Simulation summary

Cleavage fracture along a (111) sheet of N_i defects in Ir (space group Fm$\bar{3}$m, No. 225) (N coverage 3.91 atoms nm⁻² or 1 per 4 primitive 1×1 cells, no net cell charge, cleavage through a 2.22 Å interlayer gap) was studied in RPBE on rescaled r2SCAN geometries (remark: not checked against measurements), where its change in the relaxed work of separation per N atom (its segregation energy from the crystal to the new surface, negative if it embrittles) equals -2.95 eV, its relative change in the relaxed work of separation (from the pure crystal's) equals -43.5 % and its relaxed work of separation (both faces together) equals 2.35 J/m².